First-principles data

compound	symmetry	system	functional	calculated smallest direct gap [eV]
ordered CaAuAs₀.₅Sb₀.₅	P3m1	(112̄0) surface plane, film 4.5 angstroms in thickness	MVS	1.140